Simulation summary

| formula | space group | case | method | remark | result | experiment |
|---|---|---|---|---|---|---|
| trigonal CSi3O8 | P3m1, No. 156 | - | MACE-MPA-0 (machine-learned potential) | - | energy of formation -2.34 eV per atom | - |
| cubic LiSr2ReO6 | Fm-3m, No. 225 | on the lattice of LiBa2ReO6 | HSE06@PBE | - | calculated smallest direct gap 3.486 eV | - |
| olivine LiFePO4 | - | +1.6% biaxial strain in the (100) plane | HSE03 | not the ground state | calculated band gap 3.76 eV | - |
| orthorhombic SnMoO4 | Cmmm, No. 65 | +1.5% biaxial strain in the (001) plane, other dimensions held | PBE | doubtful | energy relative to the unstrained cell 5.715 meV/atom | - |
| rhombohedral AgBiO2 | R-3m, No. 166 | +1.5% biaxial strain in the (0001) plane | PET-MAD-S 1.6+D3(BJ) (machine-learned potential) | - | volume 18.5 Å³ per atom | - |
| trigonal YAlN2 | P3m1, No. 156 | - | HSE06 | - | calculated band gap 3.04 eV | - |
| chalcopyrite AgInSe2 | I-42d, No. 122 | +1% biaxial strain in the (001) plane | PBEsol | - | lattice constant a 6.122 Å; lattice constant c 11.70 Å; density 5.764 g/cm³; mean distance to the nearest neighbour 2.612 Å; shortest distance from Ag to its first shell of neighbours 2.614 Å; longest distance from Ag to its first shell of neighbours 2.614 Å | unstrained AgInSe2 (chalcopyrite, I-42d): a = 6.091, c = 11.712 Å, density = 5.81 g/cm³ (X-ray) |
| orthorhombic HfTiSi2 | Pmn21, No. 31 | -2.25% biaxial strain in the (001) plane | rSCAN | - | density of states within about 0.2 eV of the Fermi level 0.252 states/eV per atom | - |
| NbSe2 | - | sheet, +1% biaxial strain in its plane | PBE | - | calculated band gap 0.00 eV | - |
| CsCl-type HfOs | - | -2% biaxial strain in the (111) plane | PW91 | - | calculated band gap 0.00 eV | - |
| Al2NP | R3m | - | PBE0 | - | calculated band gap 0.96 eV | - |
| tetragonal HfNbO4 | P-4m2, No. 115 | -1% biaxial strain in the (001) plane | PBE | doubtful: the average over energy may be far from the value at the Fermi level itself, and can even change the other way | density of states within about 0.2 eV of the Fermi level 0.671 states/eV per atom | - |
| cubic TiO2 | Fm-3m, No. 225 | on the lattice of ZrO2 | PET-OMat-S (machine-learned potential) | - | lowest optical phonon at the zone centre (negative if imaginary) -255.3 cm⁻¹ | - |
| hexagonal InAlO3 | P63/mmc, No. 194 | at 3 GPa | rSCAN | - | mean electron mass 0.30 electron masses | - |
| orthorhombic InLiO | Pmmm, No. 47 | at 9 GPa | WC | - | volume 12.2 Å³ per atom | - |
| Sb4S3SeTe2 | - | sheet | PBE+D3(BJ) | doubtful | electron affinity 4.43 eV | - |